When Ti replacing Si at the Σ11 (113)[1-10] STGB in fluorite-structure NiSi₂ (one solute per 0.72 nm² of boundary area) is calculated with r2SCAN (remark: not checked against measurements), the solute segregation energy to the energetically preferred site from a substitutional site in bulk NiSi₂ (negative if bound) is -1.32 eV.
We ran r2SCAN on B substituting for Si at the metastable form of the coincidence interface of Si-terminated NiSi2(111) with N-terminated TiN(111) (substitutional solute on the Si sublattice at 0.2 Å from the interfacial plane, 0.88 nm² per solute, 7:12 supercell matching, rotation 10.9°, in-plane strain in TiN of -2.8% and -2.8%) (remark: not checked against measurements; an idealized interface, with no sites tried inside the TiN; the clean interface may be only metastable) and found that its bulk-to-segregation-site energy difference for the solute, substitutional in bulk NiSi₂ as reference (negative = exothermic segregation) is -0.45 eV.
We ran RPBE on P in place of Si at the coincident-lattice interface between the Si-terminated (111) face of NiSi₂ and the O-terminated (0001) face of α-quartz SiO₂ (one solute per 0.88 nm² of interface, lattice-matched at 7:4 surface cells with a 19.1° twist, mismatch strain of 2.4% and 2.4% taken up by SiO₂) (remark: not checked against measurements; an idealized interface, with no sites tried inside the SiO2; the partner has distorted) and found that its solute segregation energy to the energetically preferred site from a substitutional site in bulk NiSi₂ (negative if bound) is -0.85 eV.
When P (Si site) at the Si-term. NiSi₂(111)/Si-term. 3C-SiC(111) coincidence interface (on the most strongly compressed Si site, 1.13 nm²/solute, 9:13 matched surface cells, rotated 13.9°, SiC strained by 2.9%/2.9%) is calculated with r2SCAN (remark: not checked against measurements; an idealized interface, with no sites tried inside the SiC), the bulk-to-segregation-site energy difference for the solute, substitutional in bulk NiSi₂ as reference (negative = exothermic segregation) is 0.13 eV.
We ran r2SCAN on S substituting for Si at the coincidence interface of Si-terminated NiSi2(111) with Ta-terminated WC-type TaN(0001) (substituting on the most open Si site, one solute atom per 0.88 nm², matched at 7:12 surface cells, rotated by 10.9°, TaN strained by -1% and -1%) (remark: not checked against measurements; an idealized interface, with no sites tried inside the TaN) and found that its bulk-to-segregation-site energy difference for the solute, substitutional in bulk NiSi₂ as reference (negative = exothermic segregation) is -0.96 eV.